{"formula": "NH2-functionalized α-cristobalite SiO2(101) (4.9 groups/nm²)", "case": "C atom (in C6H18N3Sn; bonded to 3 H and N; one of 6 alike) of the adsorbed product of the step N-H* + Sn(NMe2)4 → N-Sn(NMe2)3* + HNMe2, coverage 0.61 per nm²", "xc": "HSE06 ΔSCF on r2SCAN+rVV10 geometries", "remark": "not checked against measurements; one of several forms of this termination; the surface is metastable, as it has a lower form; the product may have lower forms", "ΔBE(C 1s) relative to C bound to 3 H and N in TDMASn vapor [eV]": -0.80}
{"formula": "bare wurtzite ZnO(10-10) surface", "case": "C atom (in C6H18N3Zr; bonded to 3 H and N; one of 6 alike) of the adsorbed product of the step Zr(NMe2)4 → Zr(NMe2)3* + NMe2*, coverage 0.75 per nm²", "xc": "r2SCAN ΔSCF on r2SCAN+rVV10 geometries", "remark": "not checked against measurements; the product may have lower forms", "ΔE_B C 1s relative to Zr(NMe2)4 in the gas phase, C with 3 H and N neighbours, averaged over 8 atoms [eV]": 0.35, "initial-state part of the C 1s shift (relative to C bonded to 3 H and N in gaseous Zr(NMe2)4, a mean over 8 such atoms) [eV]": 1.26, "final-state effect on the C 1s BE shift relative to C bonded to 3 H and N in gaseous Zr(NMe2)4, an average over 8 such atoms [eV]": -0.91}
{"formula": "SiO2 on 4H-SiC(0001) and (000-1) (model 4)", "case": "C atom (bonded to 1 C at 1.64 Å and 3 Si at 1.91 to 1.94 Å; 1.5 Å from the defect's centre; 1.3 Å into the 4H-SiC from the interface at the Si face (0001) of 4H-SiC) at a regular C-C bond with added NH (charge 0; 0.1 Å into the 4H-SiC from the interface at the Si face (0001) of 4H-SiC) in a stack", "xc": "PBEsol ΔSCF on HSE06 geometries", "remark": "atoms' shifts narrowly missed their lab check; one small model of the interface; a bond of the stack has broken; the named bond stays whole, and another breaks", "C 1s core-level shift (CLS) referenced to the average binding energy inside the 4H-SiC with the defect absent [eV]": 0.61, "carbon 1s chemical shift excluding final-state screening, referred to the average photoemission line inside the defect-free SiC (4H polytype) [eV]": 0.52, "C 1s binding energy shift due to final-state effects, relative to the average inside the 4H-SiC with the defect absent [eV]": 0.09}
{"formula": "hydroxylated monoclinic ZrO2(-111), with 4.5 bridging OH per nm²", "case": "C atom (bonded to 3 H and Si; one of 3 alike) of intact adsorbed SiMe3(OMe), coverage 0.75 per nm²", "xc": "HSE06 ΔSCF on r2SCAN+rVV10 geometries", "remark": "not checked against measurements; a bond of the surface opens", "C 1s core-level shift referenced to C with 3 H neighbours and one Si neighbour in SiMe3(OMe) vapour [eV]": -0.25}
{"formula": "Ru(0001) fully covered with fcc-site H", "case": "C atom (in C9H24NO3Si, which has no bond to the surface; bonded to 3 H and C; one of 3 alike) of reacted (3-aminopropyl)triethoxysilane (turned into C9H24NO3Si (with H from the slab, with no bond to the surface)), coverage 0.63 per nm²", "xc": "PBEsol ΔSCF on r2SCAN+rVV10 geometries", "remark": "not checked against measurements; other products may be lower; the hole is probably overscreened in this small cell", "core-level C 1s binding-energy shift (relative to C bonded to 3 H and C in gaseous APTES, after adding the adsorbate-free surface's work function) [eV]": -0.10}
{"formula": "bare Ir(111) slab", "case": "C atom (bonded to 3 H and N; one of 10 alike) of intact adsorbed Ta(NMe2)5, coverage 0.98 per nm²", "xc": "r2SCAN ΔSCF on r2SCAN+rVV10 geometries", "remark": "not checked against measurements; partly dissociated, with a bond stretched by over 18%; the hole is probably overscreened in this small cell; a charge-transfer final state, so the main line may lie higher", "C 1s binding energy plus the adsorbate-free surface's work function, minus the 1s binding energy of C bonded to 3 H and N in gas-phase Ta(NMe2)5 [eV]": 0.51}
{"formula": "bare Mo(110)", "case": "C atom (in C8H20N2Si; bonded to 3 H and C; 3.1 Å above the adsorbate-free surface's top heavy atom; one of 2 alike) of reacted SiH2(NEt2)2 (split into C8H21N2Si (on Mo) and H (on Mo)), coverage 0.65 per nm²", "xc": "RPBE ΔSCF on r2SCAN+rVV10 geometries", "remark": "not checked against measurements; other products may be lower", "core-level C 1s binding-energy shift (relative to C bonded to 3 H and C in gaseous SiH2(NEt2)2, after adding the adsorbate-free surface's work function) [eV]": -1.05}
{"formula": "clean C54-TiSi2(001)", "case": "C atom (bonded to O and S, and to Si and Ti of the surface) of intact adsorbed COS, coverage 0.64 per nm²", "xc": "PBEsol ΔSCF on r2SCAN+rVV10 geometries", "remark": "not checked against measurements; the thin slab distorts; the surface is metastable, as it has a lower form; partly dissociated, with a bond stretched by over 18%", "C 1s CLS with the bare substrate's work function added, vs. gaseous COS (C site bonded to O and S) [eV]": -6.18}
{"formula": "bare W(110) slab", "case": "C atom (in C4H10O2P; bonded to 2 H, C and P) of reacted BuPO3H2 (split into C4H10O2P (on W) and OH (on W)), coverage 0.67 per nm²", "xc": "PBEsol ΔSCF on r2SCAN+rVV10 geometries", "remark": "not checked against measurements; other products may be lower", "core-level C 1s binding-energy shift (relative to C bonded to 2 H, C and P in gaseous BuPO3H2, after adding the adsorbate-free surface's work function) [eV]": -1.13}
{"formula": "hydroxylated α-Al2O3(0001) surface with 15.3 bridging OH groups per nm²", "case": "C atom (in a molecule with no bond to the surface; bonded to 2 H, N and C; one of 4 alike) of intact adsorbed SiH2(NEt2)2, coverage 0.73 per nm²", "xc": "r2SCAN ΔSCF on r2SCAN+rVV10 geometries", "remark": "not checked against measurements", "C 1s core-level shift (CLS) vs. gas-phase BDEAS C bonded to 2 H, N and C [eV]": -1.08, "initial-state part of the C 1s shift (relative to C bonded to 2 H, N and C in gaseous SiH2(NEt2)2) [eV]": -0.19, "final-state (screening) part of the C 1s shift (relative to C bonded to 2 H, N and C in gaseous SiH2(NEt2)2) [eV]": -0.89}
{"formula": "OH-terminated amorphous HfO2 (6.7 OH nm⁻²)", "case": "C atom (bonded to O and 2 C; one of 2 alike) of intact adsorbed acetylacetone (enol), coverage 0.84 per nm²", "xc": "PBEsol ΔSCF on r2SCAN+rVV10 geometries", "remark": "not checked against measurements; one small patch, and a learned potential made the glass; less sure, as electrons probably drifted into a level that the hole pulls down", "C 1s CLS relative to the C bonded to O and 2 C in gas-phase acetylacetone (Hacac), with C–O bond 1.25 Å and C–C bonds 1.43 to 1.50 Å [eV]": -0.73}
{"formula": "bare Pt(111)", "case": "C atom (in C6H5CoO; bonded to H, 2 C and Co; one of 5 alike) of the adsorbed product of the step CoCp(CO)2 → Co(C5H5)(CO)* + CO*, coverage 0.94 per nm²", "xc": "r2SCAN ΔSCF on r2SCAN+rVV10 geometries", "remark": "not checked against measurements; not fully relaxed in its magnetic state; the product may have lower forms", "core-level C 1s binding-energy shift (relative to C bonded to H, 2 C and Co in gaseous CoCp(CO)2, after adding the adsorbate-free surface's work function) [eV]": -1.02, "initial-state part of the C 1s shift (relative to C bonded to H, 2 C and Co in gaseous CoCp(CO)2, after adding the adsorbate-free surface's work function) [eV]": 1.41, "final-state (screening) part of the C 1s shift (relative to C bonded to H, 2 C and Co in gaseous CoCp(CO)2, after adding the adsorbate-free surface's work function) [eV]": -2.43}
{"formula": "clean (100) surface of MgO", "case": "C atom (bonded to 3 F and C; C-F 1.32 to 1.37 Å, C-C 1.54 Å) of intact adsorbed hexafluoroacetylacetone (enol), coverage 0.71 per nm²", "xc": "HSE06 ΔSCF on r2SCAN+rVV10 geometries", "remark": "not checked against measurements; at best metastable, as a reacted form is lower; a bond of the surface opens; less sure, as electrons probably drifted into a level that the hole pulls down", "C 1s core-level shift with respect to the C atom of gaseous hexafluoroacetylacetone that is bonded to 3 F and C and lies 1.32, 1.34, 1.35 and 1.54 Å from its heavy neighbours [eV]": -1.98}
{"formula": "clean (110) surface of In0.5Ga0.5As", "case": "C atom (in CH3; bonded to 3 H, and to Ga of the surface) of reacted GaMe3 (split into C2H6Ga (on As) and CH3 (on Ga)), coverage 0.69 per nm²", "xc": "HSE06 ΔSCF on r2SCAN+rVV10 geometries", "remark": "not checked against measurements; the alloy is an ordered stand-in; other products may be lower", "ΔBE(C 1s) vs. C bonded to 3 H and Ga in GaMe3(g) [eV]": -1.67}
{"formula": "(0001) surface of β-Si3N4 with NH2 and NH coverages of 6.0 and 6.0 nm⁻²", "case": "C atom (in C3NiO3; bonded to O and Ni; one of 3 alike) of the adsorbed product of the step Ni(CO)4 → Ni(CO)3* + CO, coverage 0.67 per nm²", "xc": "r2SCAN ΔSCF on r2SCAN+rVV10 geometries", "remark": "not checked against measurements; the product may have lower forms; less sure, as electrons probably drifted into a level that the hole pulls down", "change in carbon 1s binding energy from that of carbon bonded to oxygen and nickel in Ni(CO)4 vapor [eV]": -2.84, "final-state contribution to the C 1s core-level shift vs. gas-phase Ni(CO)4 C bonded to O and Ni [eV]": -1.16}
{"formula": "bare TiN(100)", "case": "C atom (in C4H10N; bonded to 3 H and C; one of 3 alike) of the adsorbed product of the step SiH2(NHtBu)2 → SiH2(NHtBu)* + NHtBu*, coverage 0.86 per nm²", "xc": "RPBE ΔSCF on r2SCAN+rVV10 geometries", "remark": "not checked against measurements; the program warned about the relaxation's electronic state; the product may have lower forms; the hole is probably overscreened in this small cell", "core-level C 1s binding-energy shift (relative to C bonded to 3 H and C in gaseous SiH2(NHtBu)2, after adding the adsorbate-free surface's work function) [eV]": -1.64}